Calculated properties

## Nb4GaSi [I422]
DFT-PBEsol results
density of electronic states g(E) within roughly 0.2 eV on either side of the Fermi level: 0.669 states/eV per atom
G_VRH: 110.5 GPa
polycrystalline Young's modulus (Hill): 278.4 GPa
elastic stiffness c11: 311.6 GPa
elastic stiffness c12: 129.3 GPa
elastic stiffness c13: 138.7 GPa

## Zr2PdAuCu2In2 [P-4m2]
DFT (LDA) results
density of electronic states g(E) within roughly 0.2 eV on either side of the Fermi level: 0.227 states/eV per atom

## YNi2 [Fd-3m]
BLYP results
density of electronic states g(E) within roughly 0.2 eV on either side of the Fermi level: 0.569 states/eV per atom

## TaMo4 [R-3m]
WC results
density of electronic states g(E) within roughly 0.2 eV on either side of the Fermi level: 0.499 states/eV per atom

## Y2MoAl3 [R-3m], on the lattice of Sc2MoAl3
optB88-vdW results
density of electronic states g(E) within roughly 0.2 eV on either side of the Fermi level: 0.694 states/eV per atom

## TiWNbC3 [P3m1]
optB88-vdW results
density of electronic states g(E) within roughly 0.2 eV on either side of the Fermi level: 0.396 states/eV per atom

## Ba2Li3Ge [R-3m]
hybrid DFT (HSE06) results
remark: doubtful: it relaxed to a cell whose proportions differ from the given one's by over 8%
density of electronic states g(E) within roughly 0.2 eV on either side of the Fermi level: 0.847 states/eV per atom
elastic stiffness c11: 34.24 GPa
elastic stiffness c12: 13.12 GPa
elastic stiffness c13: 10.47 GPa
elastic stiffness c33: 22.81 GPa
elastic stiffness c44: 0.51 GPa

## CoGaSn [F-43m]
vdW-DF3-opt1 results
density of electronic states g(E) within roughly 0.2 eV on either side of the Fermi level: 0.666 states/eV per atom
average band velocity magnitude at EF: 6.075 10⁵ m/s

## CdRhNiSn [F-43m]
DFT-PBEsol results
density of electronic states g(E) within roughly 0.2 eV on either side of the Fermi level: 0.657 states/eV per atom
average band velocity magnitude at EF: 5.152 10⁵ m/s

## V2MoIr [Fm-3m]
r²SCAN+SOC results
density of electronic states g(E) within roughly 0.2 eV on either side of the Fermi level: 1.013 states/eV per atom

## TaW3CN3 [Pmm2]
r²SCAN-L results
density of electronic states g(E) within roughly 0.2 eV on either side of the Fermi level: 0.395 states/eV per atom

## TiAg [Pmma], +2.4% biaxial strain in the (010) plane, other dimensions held
hybrid DFT (HSE06) results
density of electronic states g(E) within roughly 0.2 eV on either side of the Fermi level: 0.619 states/eV per atom
DOS spin polarization near EF: -4.41 %
maximum spin magnetic moment on a single atom: 1.344 μ_B
average in-plane stress (tensile positive): 5.325 GPa

## CaZr2Ir2 [I4/mmm], +1.5% biaxial strain in the (001) plane
LAK results
density of electronic states g(E) within roughly 0.2 eV on either side of the Fermi level: 0.735 states/eV per atom
ΔE vs. the undeformed cell: 4.825 meV per atom
average in-plane stress (tensile positive): 2.166 GPa

## Ta2Mo [P4/nmm]
DFT (LDA) results
density of electronic states g(E) within roughly 0.2 eV on either side of the Fermi level: 0.850 states/eV per atom

## MgZrZn [P4/nmm]
DFT-PBEsol results
density of electronic states g(E) within roughly 0.2 eV on either side of the Fermi level: 0.565 states/eV per atom

## Al4N2PAs [I-42m]
r²SCAN+D3(BJ) results
density of electronic states g(E) within roughly 0.2 eV on either side of the Fermi level: 0.122 states/eV per atom